First-principles data

amorphous InGaZnO$_{4}$ quenched at 3 K/ps, O atom (bonded to 1 Ga and 2 Zn; 2.74 Å from the defect) at interstitial H (charge -1; as a hydroxyl; nearest metals Ga at 2.4 Å, Zn at 2.5 Å, Ga at 2.5 Å, Zn at 2.7 Å and Zn at 2.8 Å) by DFT-r2SCAN (remark: not checked against measurements; a learned potential made the glass; it may ionize in a larger cell; metals trap two of the electrons, and in HSE06 such forms are almost never as stable as charge +1; includes a lasting rearrangement of the glass; without the cell's charged background, about 0.2 eV higher per unit of positive charge; with the core hole its sign may differ) → initial-state O 1s binding-energy shift (relative to its element's mean in the defect-free film) -0.31 eV, initial-state O 1s binding-energy shift (relative to the same atom without the defect) -0.19 eV